Calculated properties

r2SCAN+rVV10 gives a free-standing ZrO2 slab (parent phase: polar orthorhombic Pca21, orientation: (010), cation layers: 6) (polar axis c, 2×1 cell, bare, doped with 2 N for O and 1 O vacancy per 54 Å² cell, dopants in the middle layers) (remark: not checked against measurements) a mean change on doping in the bond vectors of cation layer 1, counted from the surface, mean of both faces of 0.17 Å, a mean change on doping in the bond vectors of cation layer 2, counted from the surface, mean of both faces of 0.41 Å and a mean change on doping in the bond vectors of cation layer 3, counted from the surface, mean of both faces of 0.27 Å.
r2SCAN+rVV10 gives a free-standing Hf0.5Zr0.5O2 slab (parent phase: polar orthorhombic Pca21, orientation: (100), cation layers: 6) (spontaneous polarization along c, alternate-plane Hf/Zr ordering, 1×2 surface cell, unterminated, 2 Y_Hf and 1 V_O in a 51 Å² cell, dopants in the central cation layers) (remark: not checked against measurements; the doped film is only metastable) a dopant-induced mean bond-vector change of cation layer 1 (layers counted from the face with the higher vacuum level prior to doping) of 0.36 Å, a dopant-induced mean bond-vector change of cation layer 2 (layers counted from the face with the higher vacuum level prior to doping) of 0.42 Å, a dopant-induced mean bond-vector change of cation layer 3 (layers counted from the face with the higher vacuum level prior to doping) of 0.37 Å, a dopant-induced mean bond-vector change of cation layer 4 (layers counted from the face with the higher vacuum level prior to doping) of 0.11 Å, a dopant-induced mean bond-vector change of cation layer 5 (layers counted from the face with the higher vacuum level prior to doping) of 0.03 Å and a dopant-induced mean bond-vector change of cation layer 6 (layers counted from the face with the higher vacuum level prior to doping) of 0.01 Å.
r2SCAN+rVV10 predicts that a (0001)-cut slab of B4 (wurtzite, P63mc) ZnO with 7 cationic layers and vacuum on both sides (2×2 supercell, 2 OH⁻ added on the face P points toward and 2 H⁺ on the opposite face, 1 substitutional Ca_Zn per 36 Å² in the middle layers) (remark: not checked against measurements) has an average bond-vector distortion on doping, cation layer 1 counted from the P⁺ face of 0.02 Å, an average bond-vector distortion on doping, cation layer 2 counted from the P⁺ face of 0.04 Å, an average bond-vector distortion on doping, cation layer 3 counted from the P⁺ face of 0.09 Å, an average bond-vector distortion on doping, cation layer 4 counted from the P⁺ face of 0.12 Å, an average bond-vector distortion on doping, cation layer 5 counted from the P⁺ face of 0.05 Å and an average bond-vector distortion on doping, cation layer 6 counted from the P⁺ face of 0.02 Å.
r2SCAN+rVV10 predicts that a free-standing Hf0.5Zr0.5O2 slab (parent phase: polar orthorhombic Pca21, orientation: (001), cation layers: 6) (c polar axis, Hf and Zr ordered in alternate planes, 1×2 lateral cell, 2 pairs of OH⁻ (positive face) and H⁺ (negative face), 2 Ga at Hf sites plus 1 O vacancy per 53 Å² cell, dopants in the innermost layers) (remark: not checked against measurements; the doped film is only metastable; includes a lasting rearrangement of the host) has an average bond-vector distortion on doping, cation layer 1 counted from the P⁺ face of 0.02 Å, an average bond-vector distortion on doping, cation layer 2 counted from the P⁺ face of 0.04 Å, an average bond-vector distortion on doping, cation layer 3 counted from the P⁺ face of 0.09 Å, an average bond-vector distortion on doping, cation layer 4 counted from the P⁺ face of 0.45 Å, an average bond-vector distortion on doping, cation layer 5 counted from the P⁺ face of 0.57 Å and an average bond-vector distortion on doping, cation layer 6 counted from the P⁺ face of 0.52 Å.
r2SCAN+rVV10 gives a slab model of the monoclinic HfO2 (-111) surface (P21/c, free-standing, 6 cation layers) (2x1 cell, bare film, Al-doped at 2 Hf sites with 1 O vacancy, cell area 87 Å², dopants in the 2nd cation layer) (remark: not checked against measurements) an average bond-vector distortion on doping, cation layer 1 counted from the dopant side of 0.20 Å, an average bond-vector distortion on doping, cation layer 2 counted from the dopant side of 0.28 Å, an average bond-vector distortion on doping, cation layer 3 counted from the dopant side of 0.08 Å, an average bond-vector distortion on doping, cation layer 4 counted from the dopant side of 0.02 Å, an average bond-vector distortion on doping, cation layer 5 counted from the dopant side of 0.01 Å and an average bond-vector distortion on doping, cation layer 6 counted from the dopant side of 0.00 Å.
r2SCAN+rVV10 gives a free-standing (0001) film of hexagonal La2O3, space group P-3m1, 6 cation layers thick (indexed on a 3.9 × 3.9 × 6.1 Å cell, 2×2 cell, bare, doped with 2 N for O and 1 O vacancy per 53 Å² cell, dopants in the middle layers) (remark: not checked against measurements) a mean change on doping in the bond vectors of cation layer 1, counted from the surface, mean of both faces of 0.06 Å, a mean change on doping in the bond vectors of cation layer 2, counted from the surface, mean of both faces of 0.14 Å and a mean change on doping in the bond vectors of cation layer 3, counted from the surface, mean of both faces of 0.31 Å.
r2SCAN+rVV10 predicts that a free-standing ZrO2 slab (parent phase: polar orthorhombic Pca21, orientation: (001), cation layers: 6) (P along c, 1×2 supercell, 2 × (OH⁻ on the P+ face, H⁺ on the P− face), 1 Ta_Zr and 1 N_O per 53 Å² cell, dopants in the surface cation layer of the P+ face) (remark: not checked against measurements; includes a lasting rearrangement of the host) has an average bond-vector distortion on doping, cation layer 1 counted from the P⁺ face of 0.35 Å, an average bond-vector distortion on doping, cation layer 2 counted from the P⁺ face of 0.17 Å, an average bond-vector distortion on doping, cation layer 3 counted from the P⁺ face of 0.09 Å, an average bond-vector distortion on doping, cation layer 4 counted from the P⁺ face of 0.03 Å, an average bond-vector distortion on doping, cation layer 5 counted from the P⁺ face of 0.01 Å and an average bond-vector distortion on doping, cation layer 6 counted from the P⁺ face of 0.00 Å.
r2SCAN+rVV10 predicts that a slab model of the monoclinic ZrO2 (-111) surface (P21/c, free-standing, 6 cation layers) (barium doping in the second cation plane, 1 Ba in place of Zr plus 1 O vacancy per 44 Å², bare surfaces) (remark: not checked against measurements) has an average bond-vector distortion on doping, cation layer 1 counted from the dopant side of 0.21 Å, an average bond-vector distortion on doping, cation layer 2 counted from the dopant side of 0.64 Å, an average bond-vector distortion on doping, cation layer 3 counted from the dopant side of 0.13 Å, an average bond-vector distortion on doping, cation layer 4 counted from the dopant side of 0.03 Å, an average bond-vector distortion on doping, cation layer 5 counted from the dopant side of 0.02 Å and an average bond-vector distortion on doping, cation layer 6 counted from the dopant side of 0.01 Å.
r2SCAN+rVV10 predicts that a free-standing Hf0.5Zr0.5O2 slab (parent phase: polar orthorhombic Pca21, orientation: (111), cation layers: 6) (polar axis c, Hf and Zr in alternate planes, with 1 × (OH⁻ added on the positive face and H⁺ added on the negative face), doped with 2 Gd for Hf and 1 O vacancy per 45 Å² cell, dopants in the outermost cation layer at the polarization's positive face) (remark: not checked against measurements; includes a lasting rearrangement of the host) has an average bond-vector distortion on doping, cation layer 1 counted from the P⁺ face of 0.53 Å, an average bond-vector distortion on doping, cation layer 2 counted from the P⁺ face of 0.11 Å, an average bond-vector distortion on doping, cation layer 3 counted from the P⁺ face of 0.03 Å, an average bond-vector distortion on doping, cation layer 4 counted from the P⁺ face of 0.01 Å, an average bond-vector distortion on doping, cation layer 5 counted from the P⁺ face of 0.00 Å and an average bond-vector distortion on doping, cation layer 6 counted from the P⁺ face of 0.00 Å.
r2SCAN+rVV10 gives a free-standing HfO2 slab (parent phase: polar orthorhombic Pca21, orientation: (100), cation layers: 6) (La-doped in the second cation plane, 2 Hf replaced and 1 O removed per 1×2 cell of 51 Å², no adsorbates, polar axis c) (remark: not checked against measurements; includes a move of the O vacancy to the surface) an average bond-vector distortion on doping, cation layer 1 counted from the dopant side of 0.90 Å, an average bond-vector distortion on doping, cation layer 2 counted from the dopant side of 0.68 Å, an average bond-vector distortion on doping, cation layer 3 counted from the dopant side of 0.43 Å, an average bond-vector distortion on doping, cation layer 4 counted from the dopant side of 0.13 Å, an average bond-vector distortion on doping, cation layer 5 counted from the dopant side of 0.05 Å and an average bond-vector distortion on doping, cation layer 6 counted from the dopant side of 0.03 Å.
r2SCAN+rVV10 gives a (0001)-cut slab of B4 (wurtzite, P63mc) AlN with 7 cationic layers and vacuum on both sides (2×2 supercell, 3 OH⁻ added on the face P points toward and 3 H⁺ on the opposite face, 1 substitutional La_Al per 33 Å² in the middle layers) (remark: not checked against measurements) an average bond-vector distortion on doping, cation layer 1 counted from the P⁺ face of 0.04 Å, an average bond-vector distortion on doping, cation layer 2 counted from the P⁺ face of 0.09 Å, an average bond-vector distortion on doping, cation layer 3 counted from the P⁺ face of 0.18 Å, an average bond-vector distortion on doping, cation layer 4 counted from the P⁺ face of 0.21 Å, an average bond-vector distortion on doping, cation layer 5 counted from the P⁺ face of 0.07 Å and an average bond-vector distortion on doping, cation layer 6 counted from the P⁺ face of 0.02 Å.
r2SCAN+rVV10 gives a substrate-free HfO2 film 6 cation layers thick, cut parallel to the (101) plane of the tetragonal P42/nmc crystal (indexed with a = 3.6 Å, b = 3.6 Å, c = 5.2 Å, clean slab, 1 Hf replaced by Ca in the middle layers, with 1 O vacancy, per 45 Å² cell) (remark: not checked against measurements; the doped film is only metastable) a mean change on doping in the bond vectors of cation layer 1, counted from the surface, mean of both faces of 0.20 Å, a mean change on doping in the bond vectors of cation layer 2, counted from the surface, mean of both faces of 0.29 Å and a mean change on doping in the bond vectors of cation layer 3, counted from the surface, mean of both faces of 0.28 Å.
r2SCAN+rVV10 predicts that an unsupported (110) slab of rutile SnO2 (space group P42/mnm) containing 6 cation layers (p(2×1), clean surfaces, 2 substitutional In at Sn sites with 1 O vacancy per 43 Å² cell, dopants in the middle of the film) (remark: not checked against measurements) has a mean change on doping in the bond vectors of cation layer 1, counted from the surface, mean of both faces of 0.05 Å, a mean change on doping in the bond vectors of cation layer 2, counted from the surface, mean of both faces of 0.07 Å and a mean change on doping in the bond vectors of cation layer 3, counted from the surface, mean of both faces of 0.26 Å.